When non-polar orthorhombic (Pbcn) HfO2 with Al on 6.25% of the cation sites and compensating vacancies on 1.56% of the O sites (stress-free, one quasi-random Hf30Al2O63 cell) is calculated with r²SCAN+rVV10, the effective coordination number of Al is 5.4, the mean bond length of Al is 1.908 Å, the effective coordination number of Hf is 5.8, the mean bond length of Hf is 2.076 Å, the effective coordination number of O is 2.9 and the mean bond length of O is 2.064 Å.